{"compound": "Mo-Pt-Ni compound MoPt4Ni3", "space_group": "C2/m", "method": "r²SCAN+rVV10", "N(E) within ~0.4 eV of E_F [states/eV per atom]": 1.062, "degree of spin polarisation around E_F [%]": -31.63, "largest on-site spin moment [Bohr magnetons]": 0.972}